hybrid DFT (HSE06) run on Si dangling bond with three N back-bonds where Sb replaces the Si, near the Si3N4/Al0.25Ga0.75N interface on the polar faces, 5.1 Å into the amorphous Si3N4 from interface 2, the N face, (000-1), of Al0.25Ga0.75N against Si3N4 (remark: one site in one model; its depth differs with its charge; this method missed its lab check) finished: defect transition level (0/-1) above E_V of Al0.25Ga0.75N = 2.86 eV
HISS run on O vacancy near the interface of SiO2 on the polar faces of Al0.25Ga0.75N, 1.4 Å into the amorphous SiO2 from interface 2, the N face, (000-1), of Al0.25Ga0.75N against SiO2, at a site bonded to 2 Si (remark: one site in one model; not converged with the cell's size; the same calculation in HSE06 missed its lab check) finished: defect transition level (+2/0) above E_V of Al0.25Ga0.75N = 2.34 eV